DFT results

[PBEsol+DMFT] Ag₂Au₈Cr (001) surface (P1̄), 7.6 Å film (remark: not the ground state): largest local d moment surviving at long times in the paramagnet = 4.523 μB, instantaneous d-shell moment (maximum over sites) = 4.578 μB
[r2SCAN] GaPtSc (P6̄m2), neutral Ga antisite on the Pt site, 36-atom cell: near-Fermi-level density of states (DOS, window half-width ≈ 0.4 eV) = 0.482 states/eV per atom